Formula; Symmetry; Case; Theory; Remark; Result
(1 3 0) SrIr4B4 surface; P4_2/n; B termination above B and Ir; DFT-r2SCAN; -; workfunction 4.32 eV
2H-WSe2; P63/mmc; (0001) surface, ending in Se over W; r²SCAN+rVV10; -; displacement of surface selenium atoms away from the middle of the slab 0.00 angstrom
La6WO12; R-3; La on W's site; r²SCAN with HSE06 band edges; further charges may be stable; "triple acceptor level (3-/2-) above Ev 1.09 eV; triple acceptor level (3-/2-) below Ec 3.48 eV"
hexagonal WC; -; single silicon impurity atom; DFT-r2SCAN; "it replaces C; with a chemical potential of -0.35 eV for the replaced atom"; enthalpy of solution from the pure element 3.12 eV
(1 0 2) TlSn2Br5 surface; I4/mcm; Sn termination above Br, from the bulk band edges; r²SCAN+rVV10; -; conduction band minimum below the vacuum level 3.72 eV
(1 0 0) PbSnS3 surface; Pnma; Pb termination above S; r²SCAN+rVV10; -; calculated surface gap 1.20 eV
C11H13ClN2O2; P2_1; fluorine-for-oxygen substitution, at (0.41, 0.21, 0.93), Wyckoff 2a; r²SCAN+rVV10 with HSE06 band edges; -; "donor level (0/+) above Ev 1.19 eV; donor level (0/+) below Ec 2.98 eV; acceptor level (-/0) above Ev 3.34 eV; acceptor level (-/0) below Ec 0.83 eV"
(1 3 1) ThReB4 surface; Cmmm; 2 B termination above ReB; DFT-r2SCAN; -; workfunction 3.79 eV